Compound & Symmetry & System & Theory & Remark & Result \\
\hline
diamond cubic elemental silicon & - & Sn–vacancy pair ($\mathrm{Va_{Si}}$–$\mathrm{Sn_{Si}}$), charge 0, spin 1, about D3d symmetry, nucleus: Si with 4 Si at 2.36 to 2.39 Å, 3.92 Å from the atom with the most spin, mean of 6 alike & hybrid DFT (HSE06) & the ground state is unsure & Voronoi spin population of the atom 0.013 electrons; s-orbital spin population in the atom's PAW sphere 0.001 electrons; PAW-sphere p spin population of the atom 0.005 electrons \\
beta-Si3N4 & P63/m & Mg on Si's site, charge -1, spin 1/2, about Cs symmetry, nucleus: Si with 4 N at 1.73 to 1.74 Å, 3.34 Å from the atom with the most spin, mean of 4 alike & hybrid DFT (HSE06) & - & Voronoi spin population of the atom 0.000 electrons; d-orbital spin population in the atom's PAW sphere 0.001 electrons \\
ferroelectric orthorhombic hafnium(IV) oxide & - & oxygen–hafnium divacancy ($\mathrm{Va_{O}}$–$\mathrm{Va_{Hf}}$), charge -1, spin 1/2, on the O site with 3 Hf at a mean 2.10 Å, about C1 symmetry, nucleus: Hf with 7 O at 2.06 to 2.25 Å, 3.79 Å from the atom with the most spin & PBEsol on HSE06 geometries & this charge is never the stable one; the electron may be partly the host's own & Voronoi spin population of the atom 0.004 electrons \\
4H-carborundum & - & vacancy-Mg pair ($\mathrm{Va_{C}}$–$\mathrm{Mg_{Si}}$), 4H polytype, charge -1, spin 1/2, on the hexagonal site of C and the quasi-cubic site of Si, about Cs symmetry, nucleus: Si with 4 C at 1.88 to 1.89 Å, 3.03 Å from the atom with the most spin, mean of 2 alike & PBEsol on HSE06 geometries & - & Voronoi spin population of the atom 0.018 electrons \\
alpha-quartz SiO2 & P3221 & C on Si's site next to Ge on Si's site, charge +1, spin 1/2, about C1 symmetry, nucleus: Si with 4 O at 1.61 Å, 4.12 Å from the atom with the most spin & r²SCAN on HSE06 geometries & - & Voronoi spin population of the atom 0.000 electrons \\